Simulation summary

hybrid DFT (HSE06) gives Sn2Sb2Te5 (P-3m1) a calculated energy gap including spin-orbit interaction of 0.34 eV.
r2SCANh predicts that Zr7ThO8Se8 (R3) has a calculated energy gap including spin-orbit interaction of 2.63 eV, a ρ_calc of 6.60 g/cm^3 and a ΔE vs. competing phases of 55 meV atom⁻¹.
hybrid DFT (HSE06) gives Sc7Ag8LaBa16O32 (I4/mmm) a calculated energy gap including spin-orbit interaction of 3.08 eV.
r2SCANh gives Ga12Al3BP16 (I-43m) a calculated energy gap including spin-orbit interaction of 2.24 eV, a ρ_calc of 3.77 g/cm^3 and a ΔE vs. competing phases of 38 meV atom⁻¹.
r2SCANh predicts that Ga8Cd7HgP8S8 (P1) has a calculated energy gap including spin-orbit interaction of 2.13 eV, a ρ_calc of 4.75 g/cm^3 and a ΔE vs. competing phases of 42 meV atom⁻¹.
r2SCANh predicts that Bi15LuO24 (P1) has a calculated energy gap including spin-orbit interaction of 3.35 eV, a ρ_calc of 8.79 g/cm^3 and a ΔE vs. competing phases of 32 meV atom⁻¹.
hybrid DFT (HSE06) gives V24Bi7AsO72 (C2) a calculated energy gap including spin-orbit interaction of 3.75 eV.
hybrid DFT (HSE06) gives In12TaSb3O28 (C2/m) a calculated energy gap including spin-orbit interaction of 2.49 eV, a ρ_calc of 7.38 g/cm^3 and a ΔE vs. competing phases of 82 meV atom⁻¹.
HSE06+D3 predicts that AlGa35Se36 (P3m1) has a calculated energy gap including spin-orbit interaction of 1.73 eV, a ρ_calc of 5.18 g/cm^3 and a ΔE vs. competing phases of 2 meV atom⁻¹.
HSEsol gives Mg7BeGa16Te16Se16 (C2) a calculated energy gap including spin-orbit interaction of 2.10 eV, a ρ_calc of 4.93 g/cm^3 and a ΔE vs. competing phases of 37 meV atom⁻¹.
HSE06+D3 predicts that MoN16S15F48 (Cm) has a calculated energy gap including spin-orbit interaction of 5.55 eV, a ρ_calc of 2.25 g/cm^3 and a ΔE vs. competing phases of 473 meV atom⁻¹.
HSE06+D3 gives MgSn7(SCN)8F8 (Cm) a calculated energy gap including spin-orbit interaction of 3.64 eV, a ρ_calc of 3.25 g/cm^3 and a ΔE vs. competing phases of 328 meV atom⁻¹.
B3LYP predicts that HgZn15O16 (Cm) has a calculated energy gap including spin-orbit interaction of 2.37 eV, a ρ_calc of 5.93 g/cm^3 and a ΔE vs. competing phases of 20 meV atom⁻¹.
hybrid DFT (HSE06) predicts that V16ScLu15O64 (I-4m2) has a calculated energy gap including spin-orbit interaction of 4.46 eV.
HSE06 (with r2SCAN's spin-orbit coupling added) predicts that KCuTe (P63/mmc) (gap: HSE06, wavelength: 589, thickness: 500) has a calculated energy gap including spin-orbit interaction of 1.63 eV and a calculated band gap indirectness with SOC (E_dir − Eg) of 0.00 eV.
r2SCANh gives NaLi15Ta16O48 (P-1) a calculated energy gap including spin-orbit interaction of 4.70 eV, a ρ_calc of 7.04 g/cm^3 and a ΔE vs. competing phases of 107 meV atom⁻¹.
r2SCANh gives Ag18ScIn8Al9O36 (P-3m1) a calculated energy gap including spin-orbit interaction of 2.09 eV, a ρ_calc of 6.77 g/cm^3 and a ΔE vs. competing phases of 98 meV atom⁻¹.
HSEsol predicts that Zn11Mg12SiSe24 (Pm) has a calculated energy gap including spin-orbit interaction of 1.32 eV, a ρ_calc of 4.19 g/cm^3 and a ΔE vs. competing phases of 73 meV atom⁻¹.
r2SCANh predicts that Zn16Mg16TeS31 (Imm2) has a calculated energy gap including spin-orbit interaction of 3.50 eV, a ρ_calc of 3.11 g/cm^3 and a ΔE vs. competing phases of 40 meV atom⁻¹.
r2SCANh gives Hg7Zn24SnS32 (Cm) a calculated energy gap including spin-orbit interaction of 1.50 eV, a ρ_calc of 5.05 g/cm^3 and a ΔE vs. competing phases of 33 meV atom⁻¹.
hybrid DFT (HSE06) predicts that Ga7InN8 (F-43m) has a calculated energy gap including spin-orbit interaction of 2.47 eV.
hybrid DFT (HSE06) gives Ba7SrW16O72Te8 (Cm) a calculated energy gap including spin-orbit interaction of 4.15 eV.
r2SCANh gives Lu16O16TeSe7 (C2/m) a calculated energy gap including spin-orbit interaction of 2.60 eV, a ρ_calc of 9.45 g/cm^3 and a ΔE vs. competing phases of 22 meV atom⁻¹.
r2SCANh predicts that Bi3Y12SbO28 (C2/m) has a calculated energy gap including spin-orbit interaction of 3.09 eV, a ρ_calc of 6.30 g/cm^3 and a ΔE vs. competing phases of 8 meV atom⁻¹.